According to LAK ΔSCF on r²SCAN geometries, a Mo atom (bonded to 1 O at 2.21 Å, 9 Mo at 2.59 to 3.25 Å and 1 Al at 2.75 Å; bonded to the added Al; in the electrode's outer plane) at Al on Mo's site (1.0 Å outside the electrode's outer plane) in a stack of amorphous Al2O3 capacitor with Mo(110) electrodes and 6.2 excess O atoms per nm² (remark: atoms' shifts narrowly missed their lab check; one small model of the interface; the stack has a lower, rebuilt form) has a Fermi-level-referenced Mo 3d5/2 binding energy (calibrated with one measured line) of 227.84 eV and a ΔEB(Mo 3d) relative to the electrode-interior average without the defect of -0.28 eV. At the r²SCAN+rVV10 level, the band of the O-H stretch of weakly hydrogen-bonded OH bonded to Si (the higher in wavenumber of 2 such; one mode per cell) at the reacting site before the step O-HfI3* + H2O → O-HfI2(OH)* + HI (earlier: HfI4 binds at O-H and loses I as HI) on α-cristobalite SiO2(101) with 4.9 single silanols per nm² (1.6 nm² cell) (remark: not checked against measurements) shows an out-of-plane IR intensity per cell of 2.6 km/mol. According to r2SCAN, Sc on Zr's site next to Ta on Zr's site in monoclinic ZrO2 (space group P21/c) (in its lowest form at each charge) (remark: the supercell may bias an open shell's anisotropy; not checked against measurements) has a P_min (q = -1, EF at VBM), lowest principal value of the elastic dipole tensor Pij (P > 0 for expansion) of -7.3 eV, an intermediate principal double-force moment of the defect (elastic dipole, positive = expansive), charge -1, Fermi level at the top of the valence band of -5.0 eV and a highest principal component of the elastic dipole tensor, P_max (charge state -1, Fermi level at the valence band maximum, positive for expansion of the host) of 0.0 eV. At the r²SCAN+rVV10 level, XeF2 on Si(111) terminated by one Cl atom per surface Si atom (coverage 0.87 per nm², intact) (remark: at best metastable, as a reacted form is lower in r2SCAN+rVV10) shows a Q_Bader(adsorbate), net of -0.01 e and a vacuum level shift upon adsorption of 0.02 eV. At the LAK with a full core hole on r²SCAN geometries level, an O atom (neighbours Ga at 1.86 Å (which has 4 O), Ga at 1.93 Å (4 O), Ga at 2.14 Å (5 O), Zn at 2.24 Å (6 O)) in a-InGaZnO (In:Ga:Zn = 1:2:1) (defect-free, quenched sample 7, 1 eV broadening, energy scale calibrated to ZnO's measured peak) (remark: such values missed their lab check; a learned potential made the glass) shows a leading-edge position of the O K-edge XAS at σ_abs = 0.25 Mb of 532.67 eV, a center of mass of the O K-edge XAS spectrum between 528 and 548 eV of 538.51 eV, a X-ray absorption peak energy Ep (O K edge, 1st of 2 peaks) of 534.5 eV and an O K-edge absorption peak energy (2nd of 2 peaks) of 537.9 eV. At the G0W0@ωB97X-D3(BJ)//ωB97X-D3(BJ) level, gaseous Zr(OMe)4(SMe2) (name: (dimethyl sulfide)tetramethoxozirconium) (remark: not checked against measurements) shows a binding energy of occupied level 7, counted from the highest, with levels of like energy grouped of 13.1 eV, a binding energy of occupied level 8, counted from the highest, with levels of like energy grouped of 14.2 eV, a binding energy of occupied level 9, counted from the highest, with levels of like energy grouped of 14.5 eV, a binding energy of occupied level 10, counted from the highest, with levels of like energy grouped of 14.6 eV, a binding energy of occupied level 11, counted from the highest, with levels of like energy grouped of 14.8 eV and a binding energy of occupied level 12, counted from the highest, with levels of like energy grouped of 14.9 eV. At the one-shot HSE06 on r²SCAN+rVV10 orbitals and geometries level, a free-standing Hf0.5Zr0.5O2 slab (parent phase: polar orthorhombic Pca21, orientation: (010), cation layers: 6) (polar axis c, Hf and Zr in alternate planes, 2×1 cell, bare, doped with 1 Si for Hf per 53 Å² cell, dopants in the second cation layer) (remark: the same calculation in r2SCAN+rVV10 missed its lab check) shows a segregation energy relative to the film center (negative = favorable) of -1.002 eV per Si. At the B3LYP-D4/C-PCM level, the second intermediate that forms as the HF2⁻ ion splits the Si–N bond of an aqueous Si(NH2)3-NH2 cluster used to model Si3N4 (no further explicit waters, etchant at 1 mol/L, associative path; at this point: adduct) shows a d(Si–N) for the bond to the leaving group of 1.987 Å, a Si-F bond length (entering group) of 1.739 Å and an angle subtended at the central atom by the added group and the leaving group of 180 deg.